{"compound": "reaction MoBr4* + SiH3* → MoBr3* + SiH3Br* on the Si-terminated Mo5Si3(110) surface", "method": "rev-vdW-DF2", "remark": "close to its periodic image, so may depend on the cell's size", "length of the breaking Mo-Br bond in the transition state [Å]": 2.66, "dTS(Br-Si), forming bond [Å]": 2.83, "ν‡ (magnitude of the imaginary frequency, fixed slab) [cm^-1]": 34, "q_ads(TS), net Bader charge [e]": -0.97, "ΔZPE‡ (forward) [eV]": -0.06}